Calculated properties

| Compound | Space group | Method | Total magnetic moment per atom [μB per atom] |
|---|---|---|---|
| Sr2NpPuO6 | P21/c | r2SCAN+U | 0.70 |
| Cs2HgUCl6 | P2_1/m | r2SCAN+rVV10 | 0.20 |